Simulation summary

DFT (LDA) predicts that anatase titanium(IV) oxide [I4_1/amd] ((001) plane strained biaxially by +1%) has an energy relative to the unstrained cell of 1.973 meV/atom and a mean in-plane stress, positive in tension of 3.063 GPa. LAK gives BaSrTa2O6 [Amm2] (+2.4% uniaxial strain along [100]) (remark: doubtful: it includes the strain energy of another functional's geometry) an energy relative to the unstrained cell of 5.617 meV/atom. DFT (LDA) gives dibismuth tritelluride [R-3m] ((0001) plane strained biaxially by +0.75%) an energy relative to the unstrained cell of 0.797 meV/atom and a mean in-plane stress, positive in tension of 0.508 GPa. PET-OMat-S (machine-learned potential) predicts that ZrO2 [P42/nmc] (-3% uniaxial strain along [001]) has an energy relative to the unstrained cell of 8.841 meV/atom and a uniaxial stress, positive in tension of -8.600 GPa. DFT-PBEsol gives SnPb2SeTe2 [P-3m1] (+2.4% strain along the [11-20] axis, no transverse cell relaxation) an energy relative to the unstrained cell of 4.509 meV/atom and a uniaxial stress, positive in tension of 1.924 GPa. PET-MAD-S 1.6 (machine-learned potential) gives AuInO3 [C2/c] ((010) plane strained biaxially by -2%) an energy relative to the unstrained cell of 7.124 meV/atom and a mean in-plane stress, positive in tension of -4.452 GPa. DFT-PBEsol predicts that MgZn2O3 [C2/m] ([100] axis strained uniaxially by -0.8%) has an energy relative to the unstrained cell of 0.483 meV/atom and a uniaxial stress, positive in tension of -1.840 GPa. SevenNet-0 (machine-learned potential) gives Hf2CSi [R-3m] (+2% biaxial strain in the (0001) plane) an energy relative to the unstrained cell of 8.532 meV/atom and a mean in-plane stress, positive in tension of 4.246 GPa. DFT-r2SCAN predicts that pyrochlore La2Ti2O7 [Fd-3m] (+0.5% uniaxial strain along [110]) has an energy relative to the unstrained cell of 0.194 meV/atom and a uniaxial stress, positive in tension of 1.225 GPa. DFT-PBE gives calcium zirconium trioxide [Cm] ((010) plane strained biaxially by -2.4%) an energy relative to the unstrained cell of 8.138 meV/atom and a mean in-plane stress, positive in tension of -4.369 GPa. PBE+D3(BJ) predicts that WMoS4 [P-6m2] ((0001) plane strained biaxially by -3%) has an energy relative to the unstrained cell of 31.02 meV/atom and a mean in-plane stress, positive in tension of -9.864 GPa. MACE-MPA-0 (machine-learned potential) gives ZrNbN2 [P4/mmm] ((001) plane strained biaxially by +1.2%) an energy relative to the unstrained cell of 5.753 meV/atom and a mean in-plane stress, positive in tension of 6.375 GPa. PBE+D3 gives InGa5As3Sb3 [Cm] (+2.25% shear strain between [100] and [010]) an energy relative to the unstrained cell of 1.131 meV/atom and a shear stress of 0.588 GPa. PET-OMAD-S (machine-learned potential) predicts that Zn4GeSi3N8 [P-4] ((110) plane strained biaxially by +0.8%) has an energy relative to the unstrained cell of 1.682 meV/atom and a mean in-plane stress, positive in tension of 3.174 GPa. MACE-MPA-0 (machine-learned potential) predicts that HfTiVN3 [I4mm] (under biaxial strain of +1% in the (001) plane, other dimensions fixed) has an energy relative to the unstrained cell of 3.974 meV/atom and a mean in-plane stress, positive in tension of 6.020 GPa. DFT-PBE predicts that TaNbO5 [Pm] ([001] axis strained uniaxially by +1.5%) has an energy relative to the unstrained cell of 0.507 meV/atom and a uniaxial stress, positive in tension of 1.175 GPa.